Computed values

LAK on r2SCAN geometries predicts that an In atom (neighbours O at 2.10, 2.11, 2.12 and 2.27 Å; nearest metal In at 2.92 Å; 1.49 Å from the defect) at an O vacancy (charge +1; the missing O was bonded to 3 In and 1 Ga; nearest metals In at 1.5 Å, In at 2.1 Å, In at 2.4 Å, Ga at 2.8 Å and In at 3.6 Å) in a-InGaZnO4 obtained at a quenching rate of 270 K ps⁻¹ (remark: a learned potential made the glass; this form is never the stable one in HSE06) has a net s spin on the atom (in its PAW sphere) of 0.035 electrons, a net p spin on the atom (in its PAW sphere) of 0.018 electrons and a net d spin on the atom (in its PAW sphere) of 0.006 electrons.
HSE06 on r2SCAN geometries gives an O atom (neighbours Ga at 1.87 Å (which has 3 O), Ga at 1.94 Å (5 O), In at 2.27 Å (5 O); 3.38 Å from the defect) at an O vacancy (charge +1; the missing O was bonded to 1 In and 2 Ga; nearest metals Ga at 1.9 Å, Ga at 2.0 Å, In at 2.5 Å, In at 2.9 Å and Ga at 3.2 Å) in amorphous In-Ga-O with In:Ga = 1:1 (remark: a learned potential made the glass; it may ionize in a larger cell; this form is never the stable one in HSE06) a net s spin on the atom (in its PAW sphere) of 0.005 electrons and a net p spin on the atom (in its PAW sphere) of 0.057 electrons.
HSE06 on r2SCAN geometries predicts that an O atom (neighbours Ga at 1.89 Å (which has 3 O), Zn at 1.95 Å (4 O), Zn at 1.98 Å (3 O), Zn at 2.24 Å (5 O); 2.9 Å from the defect) at an O vacancy (charge +1; the missing O was bonded to 2 Ga and 2 Zn; nearest metals Ga at 1.8 Å, Zn at 2.2 Å, Zn at 2.4 Å, Ga at 3.0 Å and Zn at 3.1 Å) in a-InGaZnO (In:Ga:Zn = 1:3:6) (remark: a learned potential made the glass; it may ionize in a larger cell; this form is never the stable one in HSE06) has a net s spin on the atom (in its PAW sphere) of 0.010 electrons and a net p spin on the atom (in its PAW sphere) of 0.066 electrons.